{"compound": "zinc-blende gallium arsenide", "space_group": "No. 216", "system": "Se dopant on an As site neighboring the Ga vacancy, charge 0, spin 1, about Cs symmetry, nucleus: As with 4 Ga at 2.45 to 2.47 Å, 4.08 Å from the atom with the most spin, mean of 2 alike", "method": "HSE06", "remark": "the ground state is unsure", "CQ(⁷⁵As) [MHz]": 15.6, "η_EFG": 0.46, "net unpaired spin inside the atomic Voronoi polyhedron [electrons]": 0.045, "spin-up minus spin-down s occupation in the atom's PAW sphere [electrons]": 0.001, "local p-channel spin population (PAW-sphere projection) [electrons]": 0.027}